Calculated properties

clean (110) surface of tungsten, tetrakis(dimethylamido)hafnium adsorbed on a full inhibitor layer of bis(dimethylamino)dimethylsilane (bound by SiMe2(NMe2)2 → SiC4H12N* + C2H6N*; 1.3 per nm²), less one molecule per cell,, 10 Pa gas pressure, 1.48 nm² cell
functional: transition-state theory on r2SCAN+rVV10
remark: not checked against measurements; with estimated vibrations
lg θeq for molecular adsorption at 250 °C, with no reactions considered: 0.0

methylated a-SiO2 (SiOCH model) with 2.8 Si-CH3 and 1.4 OH per nm², (benzene)(1,3-cyclohexadiene)ruthenium adsorbed on a full inhibitor layer of acetic acid (bound by AcOH + OH* → C2H3O2* + H2O; 0.7 per nm²), 10 Pa gas pressure, 1.45 nm² cell
functional: transition-state theory on HSE06-D3(BJ)//r2SCAN+rVV10
remark: not checked against measurements; one patch of a glass that a learned potential made; the slab may have a lower form; with estimated vibrations
lg θeq for molecular adsorption at 250 °C, with no reactions considered: -8.1